DFT results

| Compound | Space group | System | Theory | Remark | Result |
|---|---|---|---|---|---|
| Si (silicon) | Fd-3m, cubic | ordered substitutional alloy with As occupying 1/16 of the Si sites, Si15As (F-43m), uncharged cell, stretched in the [111] direction with all other strains free to relax | r²SCAN | - | dilatation at 1% applied strain in tension 0.5 %; dilatation at 2.5% applied strain in tension 1.3 %; dilatation at 5% applied strain in tension 2.9 %; dilatation at 7.5% applied strain in tension 4.7 %; dilatation at 10% applied strain in tension 6.5 %; dilatation at 12.5% applied strain in tension 8.6 % |
| GaAs | F-43m | in compression along [111], other stresses relaxed | r²SCAN | past the first instability in r2SCAN | dilatation ΔV/V_0 at an applied compressive strain of 20% -10.1 %; dilatation ΔV/V_0 at an applied compressive strain of 22% -10.6 %; dilatation ΔV/V_0 at an applied compressive strain of 24% -10.8 % |
| C (carbon) | Fd-3m, cubic | (111)[11-2] shear at a constant hydrostatic pressure of 4 GPa, other stress components relaxed, stress and strain relative to the hydrostatic state | r²SCAN | - | ΔV/V_0 at shear strain γ = 1.4% 0.0 %; ΔV/V_0 at shear strain γ = 3.5% 0.0 %; ΔV/V_0 at shear strain γ = 7% 0.1 %; ΔV/V_0 at shear strain γ = 10.5% 0.3 %; ΔV/V_0 at shear strain γ = 14% 0.5 %; ΔV/V_0 at shear strain γ = 17.5% 0.7 % |
| NiAl (nickel monoaluminide) | Pm-3m, cubic | pulled along [100] under a steady isostatic pressure of 8 GPa, otherwise free to deform, stress and strain zeroed after pressurization | r²SCAN | - | dilatation at 15% applied strain in tension 2.5 %; dilatation at 17.5% applied strain in tension 2.9 %; dilatation at 20% applied strain in tension 3.2 %; dilatation at 22.5% applied strain in tension 3.6 %; dilatation at 25% applied strain in tension 4.2 %; dilatation at 27.5% applied strain in tension 4.9 % |
| Rh (rhodium metal) | Fm-3m, cubic | fully relaxed (111)[-1-12] shear deformation | r²SCAN | - | ΔV/V_0 at shear strain γ = 21% 2.6 %; ΔV/V_0 at shear strain γ = 24.5% 3.4 % |
| InP (indium(III) phosphide) | F-43m, cubic | ordered substitutional alloy with C occupying 1/8 of the P sites, In8P7C (F-43m), uncharged cell, stretched in the [111] direction with all other strains free to relax | r²SCAN | - | dilatation at 1% applied strain in tension 0.5 %; dilatation at 2.5% applied strain in tension 1.2 %; dilatation at 5% applied strain in tension 2.4 %; dilatation at 7.5% applied strain in tension 3.7 %; dilatation at 10% applied strain in tension 5.3 %; dilatation at 12.5% applied strain in tension 7.2 % |
| TiSi2 (titanium disilicide) | Fddd, orthorhombic | C54 structure, axes b < a < c, in compression along [001], other stresses relaxed | r²SCAN | - | dilatation ΔV/V_0 at an applied compressive strain of 12% -6.1 %; dilatation ΔV/V_0 at an applied compressive strain of 14% -6.3 % |
| Al2O3 (aluminum oxide) | R-3c, rhombohedral | corundum phase, (10-10) biaxial tension, equal in-plane strains, relaxed along the plane normal | r²SCAN | - | ΔV/V_0 at 0.8% biaxial strain 1.1 %; ΔV/V_0 at 2% biaxial strain 2.9 %; ΔV/V_0 at 4% biaxial strain 6.0 %; ΔV/V_0 at 6% biaxial strain 9.1 %; ΔV/V_0 at 8% biaxial strain 12.4 % |